Simulation summary

compound	space group	system	lab value	theory	remark	result
Fe3Co2Pt	P-3m1	-	-	AM05	-	electronic density of states near the Fermi level (within about 0.2 eV) 1.171 states/eV per atom; spin polarization near E$_F$ -73.41 %; maximum atom-resolved spin moment 2.875 μB
rhombohedral FrK$_2$Cu$_3$Sb$_2$	R$\bar{3}$m	-	-	PET-MAD-S 1.6 (machine-learned potential)	-	lowest ω$_{opt}$(Γ) (< 0 if imaginary) -42.79 cm^-1
Cu3IrIn8	Pm-3m	-	-	GGA-PBEsol	-	G$_{VRH}$ 35.01 GPa; Young's modulus E in the Hill approximation 91.66 GPa; elastic stiffness c11 127.1 GPa; elastic stiffness c12 56.38 GPa; elastic stiffness c44 34.80 GPa; polycrystalline Poisson's ratio ν (Hill average) 0.309
tetragonal Rb$_3$CrO$_4$	I$\bar{4}$2m	in the unit cell of K$_3$CrO$_4$	-	MGGAC	-	maximum atom-resolved spin moment 0.921 μB
tetragonal neptunium	P4/nmm	-	-	r²SCAN	without LO-TO splitting	highest phonon wavenumber at q = 0 (without LO–TO splitting) 151 cm^-1
tetragonal FePdAs	P4/nmm	-	-	HSE12s	-	electronic density of states near the Fermi level (within about 0.2 eV) 0.321 states/eV per atom; spin polarization near E$_F$ 1.05 %; maximum atom-resolved spin moment 3.423 μB
Na4SeO5	I4	-	-	r²SCAN	-	calculated direct band gap 2.317 eV
tetragonal USiS	P4/nmm	+0.8% isotropic strain within the (001) plane	-	GGA-PBEsol	-	electronic density of states near the Fermi level (within about 0.2 eV) 1.549 states/eV per atom; spin polarization near E$_F$ 66.70 %; maximum atom-resolved spin moment 1.404 μB; E$_{strained}$ − E$_{unstrained}$ 2.645 meV per atom; avg. in-plane stress (+ = tension) 2.726 GPa
wurtzite zinc sulfide	-	wurtzite starting geometry	band gap 3.91 eV (2H, 2 K, gap at Gamma)	GW (G0W0@HSE06)	-	calculated direct band gap 3.886 eV
tetragonal PuGa	P4/mmm	-	-	HSE	not the ground state	net magnetization 2.76 Bohr magnetons per atom
P	I4/mmm	-	-	GW (G0W0@PBE)	-	electronic density of states near the Fermi level (within about 0.2 eV) 0.604 states/eV per atom
tetragonal Ti$_2$CuAl$_2$	I4mm	-1% isotropic strain within the (001) plane	-	r²SCAN	-	unit-cell parameter a 2.819 Å; c 18.69 Å; crystallographic density D$_x$ 4.767 g/cm³; mean nearest-neighbour distance 2.673 Å; shortest bond length from Al to its first coordination sphere 2.524 Å; maximum distance from Al to its first-shell neighbors 2.839 Å